{"formula": "single manganese atom on the (110) face of tungsten", "xc": "transition-state theory on PBEsol with r2SCAN+rVV10's prefactor", "remark": "the same calculation in r2SCAN+rVV10 missed its lab check on barriers", "rate per path of hopping in the easiest direction (25 °C) [s⁻¹]": 220000, "rate per path of hopping in the easiest direction (100 °C) [s⁻¹]": 5.7e+06, "rate per path of hopping in the easiest direction (250 °C) [s⁻¹]": 2.4e+08, "rate per path of hopping in the easiest direction (400 °C) [s⁻¹]": 1.9e+09}
{"formula": "single Cu atom adsorbed on a pseudomorphic Al bilayer on Ru(0001)", "xc": "transition-state theory on RPBE with r2SCAN+rVV10's prefactor", "remark": "not checked against measurements; the adatom is metastable, as it's lower once it enters or rearranges the surface; the added element's arrangement is assumed; only a scale, as the barrier is under 3 kT", "rate per path of hopping in the easiest direction (25 °C) [s⁻¹]": 1.1e+12, "rate per path of hopping in the easiest direction (100 °C) [s⁻¹]": 1.4e+12, "rate per path of hopping in the easiest direction (250 °C) [s⁻¹]": 1.6e+12, "rate per path of hopping in the easiest direction (400 °C) [s⁻¹]": 1.8e+12}
{"formula": "single phosphorus atom on the (111) face of iridium", "xc": "transition-state theory on PBEsol with r2SCAN+rVV10's prefactor", "remark": "the same calculation in r2SCAN+rVV10 missed its lab check on barriers", "rate per path of hopping in the easiest direction (25 °C) [s⁻¹]": 12000, "rate per path of hopping in the easiest direction (100 °C) [s⁻¹]": 670000, "rate per path of hopping in the easiest direction (250 °C) [s⁻¹]": 6.5e+07, "rate per path of hopping in the easiest direction (400 °C) [s⁻¹]": 8.3e+08}
{"formula": "individual Cu ad-atom on Cu(100) whose topmost layer has one in four atoms replaced by Cr", "xc": "transition-state theory on PBEsol", "remark": "not checked against measurements; the added element's arrangement is assumed", "rate per path of hopping in the easiest direction (25 °C) [s⁻¹]": 120, "rate per path of hopping in the easiest direction (100 °C) [s⁻¹]": 16000, "rate per path of hopping in the easiest direction (250 °C) [s⁻¹]": 4.1e+06, "rate per path of hopping in the easiest direction (400 °C) [s⁻¹]": 8.9e+07}
{"formula": "single antimony atom on the (110) face of molybdenum", "xc": "transition-state theory on RPBE with r2SCAN+rVV10's prefactor", "remark": "the same calculation in r2SCAN+rVV10 missed its lab check on barriers", "rate per path of hopping in the easiest direction (25 °C) [s⁻¹]": 1200, "rate per path of hopping in the easiest direction (100 °C) [s⁻¹]": 87000, "rate per path of hopping in the easiest direction (250 °C) [s⁻¹]": 1.1e+07, "rate per path of hopping in the easiest direction (400 °C) [s⁻¹]": 1.6e+08}
{"formula": "a single Ru adatom on Co(0001) with Mg in a quarter of its top layer", "xc": "transition-state theory on r2SCAN+rVV10 with RPBE's prefactor", "remark": "not checked against measurements; the added element's arrangement is assumed", "rate per path of hopping in the easiest direction (25 °C) [s⁻¹]": 8.9e-10, "rate per path of hopping in the easiest direction (100 °C) [s⁻¹]": 1.9e-05, "rate per path of hopping in the easiest direction (250 °C) [s⁻¹]": 1.7, "rate per path of hopping in the easiest direction (400 °C) [s⁻¹]": 950}
{"formula": "single Ru adatom on the Ta(110) surface whose outermost layer is one-quarter Ag", "xc": "transition-state theory on r2SCAN+rVV10", "remark": "not checked against measurements; the added element's arrangement is assumed", "rate per path of hopping in the easiest direction (25 °C) [s⁻¹]": 6.3e-14, "rate per path of hopping in the easiest direction (100 °C) [s⁻¹]": 8.9e-09, "rate per path of hopping in the easiest direction (250 °C) [s⁻¹]": 0.0067, "rate per path of hopping in the easiest direction (400 °C) [s⁻¹]": 12}
{"formula": "single ruthenium atom on the (111) face of rhodium", "xc": "transition-state theory on PBEsol", "remark": "the same calculation in r2SCAN+rVV10 missed its lab check on barriers; functionals disagree on its spin", "rate per path of hopping in the easiest direction (25 °C) [s⁻¹]": 3.8e+08, "rate per path of hopping in the easiest direction (100 °C) [s⁻¹]": 2.3e+09, "rate per path of hopping in the easiest direction (250 °C) [s⁻¹]": 1.7e+10, "rate per path of hopping in the easiest direction (400 °C) [s⁻¹]": 5.3e+10}